| Compound | System | Method | Remark | Full width at half maximum of the emission band at 0 K for hole capture at charge -3 [eV] |
|---|---|---|---|---|
| beta-Si3N4 | Ag interstitial defect (Ag_i), net spin 1 μB at charge -2 and 0 μB at charge -3 | HISS | one charge is never the lowest (negative U); such values missed their lab check | 0.58 |